Calculated properties

DFT-PBEsol predicts that RuU2C2 [I4/mmm, no. 139] has a net moment of 0.05 μB per atom.
PBEsol+SOC predicts that InCo2Mn [Fm-3m, no. 225] has a net moment of 1.14 μB per atom.
WC gives Ga3Fe13 [Amm2, no. 38] (at 10 GPa) a net moment of 1.74 μB per atom.
MS-PBEl predicts that AgRhP2O8 [C2/m, no. 12] (+1% isotropic strain within the (001) plane) has a net moment of 0.06 μB per atom.
DFT-PBEsol predicts that NbMnCdZnO6 [P1, no. 1] (FM ordering) has a net moment of 0.40 μB per atom.
DFT (LDA) predicts that Fe3W2Sb [P6_3/mmc, no. 194] has a net moment of 0.64 μB per atom.
rSCAN gives CrPt3Se8 [C2/m] a net moment of 0.23 μB per atom.
DFT (r2SCAN) predicts that Pd2PtFeMn2 [P4mm, no. 99] (remark: not the ground state) has a net moment of 2.11 μB per atom.
DFT (r2SCAN) predicts that La2VNiO6 [R-3] (-0.5% biaxial strain in the (0001) plane) (remark: not the ground state) has a net moment of 0.30 μB per atom.
DFT (r2SCAN) gives MnTaMoIr [F-43m] (remark: doubtful) a net moment of 0.76 μB per atom.
DFT (LDA) predicts that Ga2MnBa2O6 [R-3m, no. 166] (at 5 GPa) has a net moment of 0.27 μB per atom.
DFT-PBEsol gives RuPd3Co4 [Immm, no. 71] a net moment of 1.10 μB per atom.